compound  system  theory  remark  result
bare TiN(100)  reaction HfI4 → HfI3* + I*, 1.16 nm² cell  r2SCAN+rVV10  not checked against measurements  ΔE<sub>rxn</sub> (separated reactants → adsorbed products) -2.94 eV
BO* → B* + O* on Ru(0001)  -  optB88-vdW//rev-vdW-DF2  not checked against measurements  reaction energy relative to isolated adsorbed species, without coadsorbate interactions 0.42 eV
amorphous SiO<sub>2</sub> slab with 4.1 Si-bound CH<sub>3</sub> groups per nm² of surface  etch step (*O)3Si(CH3) + HF(g) + H2O(g) → (*O)2SiF(CH3) + *OH + H2O(g) (HF breaking the Si-O back bond, with H2O as the proton's relay), Si site with initial Si-O bond lengths of 1.62, 1.64 and 1.67 Å and Si-C of 1.85 Å, cleavage of the 1.62 Å bond, 1.45 nm² surface cell  HSE06-D3(BJ)//r2SCAN+rVV10  not checked against measurements; may include the release of crowding strain; one patch of a glass that a learned potential made; one site of one small amorphous model  ΔE (separated reactants → separated products) -0.07 eV; ΔE (separated reactants → adsorbed products) -0.58 eV
Si<sub>32</sub>C<sub>16</sub>O<sub>48</sub>H<sub>32</sub> supercell representing OSG (SiCOH) with one CH<sub>2</sub> bridge per three oxygen bridges  reaction Si-O + H2O → Si-OH + H-O of one molecule with one Si-O bond, one typical bond, r = 1.64 Å, θ(Si–O–Si) = 131°, nearest neighbors of attacked Si: 2 O and 2 C, of leaving O: 2 Si  rev-vdW-DF2 on r2SCAN+rVV10 geometries  the same calculation in r2SCAN+rVV10 missed its lab check on reaction energies; the glass is a bond-switching model  energy of reaction from the separated gas molecule and glass, negative when energetically favored 0.78 eV
clean (110) surface of molybdenum  reaction thiophene → C4H4S* (with its ring open), 1.12 nm² of surface per supercell  optB88-vdW//r2SCAN+rVV10  not checked against measurements  ΔE<sub>rxn</sub> (separated reactants → adsorbed products) -3.93 eV
the reaction PF2* → PF* + F* on Co(0001)  -  RPBE//rev-vdW-DF2  not checked against measurements  reaction energy relative to isolated adsorbed species, without coadsorbate interactions 0.09 eV
OH- and NH-terminated β-Si<sub>3</sub>N<sub>4</sub>(0001) (6.0 OH/nm², 6.0 NH/nm²)  reaction O-H* + HfCp(NMe2)3 → O-Hf(NMe2)3* + CpH (HfCp(NMe2)3 = (cyclopentadienyl)tris(dimethylamido)hafnium), 1.50 nm² of surface per supercell  HSE06-D3(BJ)//r2SCAN+rVV10  not checked against measurements; the gaseous product is hardly bound there; the slab has a lower form  ΔE<sub>rxn</sub> (separated reactants → adsorbed products) -0.18 eV
the reaction Al(Me-amd)(C2H5)2* → Al(Me-amd)(C2H5)* + C2H5* on Al/Ni-terminated NiAl(110)  Me-amd: N,N'-dimethylacetamidinate  optB88-vdW//rev-vdW-DF2  this method puts whole depositions too far uphill  reaction energy relative to isolated adsorbed species, without coadsorbate interactions 0.01 eV
RhCl(CO)<sub>2</sub>* dissociation into RhCl(CO)* and CO* on Rh(211)  -  optB88-vdW//rev-vdW-DF2  this method puts whole depositions too far uphill  reaction energy relative to isolated adsorbed species, without coadsorbate interactions -0.50 eV
amorphous Al<sub>2</sub>O<sub>3</sub> film surface with an areal OH density of 7.2/nm²  reaction O-H* + AlMe3 → O-AlMe2* + CH4 (AlMe3 = trimethylaluminium), 1.11 nm² of surface per supercell  rev-vdW-DF2//r2SCAN+rVV10  not checked against measurements; one patch of a glass that a learned potential made; the slab has a lower form  ΔE<sub>rxn</sub> (separated reactants → adsorbed products) -3.29 eV; ΔE<sub>rxn</sub> (separated reactants → separated products) -3.10 eV; product desorption energy 0.19 eV
amorphous WO<sub>3</sub>, OH coverage 4.1 nm⁻² (native WOx model)  reaction [C4H10O3P]* + Ru(tmm)(CO)3 → [C4H10O3P]Ru(tmm)(CO)2* + CO (Ru(tmm)(CO)3 = tricarbonyl(trimethylenemethane)ruthenium) at a full inhibitor layer of butylphosphonic acid (bound by BuPO3H2 + OH* → PC4H10O3* + H2O; 1.4 per nm²), 1.46 nm² of surface per supercell  optB88-vdW//r2SCAN+rVV10  not checked against measurements; may be too low, as electrons probably enter the slab's coarsely sampled conduction band; one patch of a glass that a learned potential made  ΔE<sub>rxn</sub> (separated reactants → adsorbed products) 0.70 eV
the reaction CH3OH* → CH3O* + H* on Si-terminated C54-TiSi2(111)  -  optB88-vdW//rev-vdW-DF2  not checked against measurements  reaction energy relative to isolated adsorbed species, without coadsorbate interactions -0.85 eV
elementary step AlH(CH<sub>3</sub>)<sub>2</sub>F* + * → AlH(CH<sub>3</sub>)F* + CH<sub>3</sub>* on Al-terminated RuAl(100)  -  RPBE//rev-vdW-DF2  this method puts whole depositions too far uphill  reaction energy relative to isolated adsorbed species, without coadsorbate interactions -0.22 eV
surface dissociation step CNH<sub>2</sub>* + * → CNH* + H* on Ni/Si-terminated NiSi(111)  -  rev-vdW-DF2  not checked against measurements  reaction energy relative to isolated adsorbed species, without coadsorbate interactions -0.24 eV
surface decomposition of SiHCl<sub>2</sub>* to SiHCl* + Cl* on the Si termination of tetragonal-phase MoSi<sub>2</sub>(112)  -  optB88-vdW//rev-vdW-DF2  not checked against measurements  reaction energy relative to isolated adsorbed species, without coadsorbate interactions -0.30 eV
surface reaction CH<sub>2</sub>C_ads → CHC_ads + H_ads on single-crystal Ni(111)  -  optB88-vdW//rev-vdW-DF2  not checked against measurements  reaction energy relative to isolated adsorbed species, without coadsorbate interactions 0.08 eV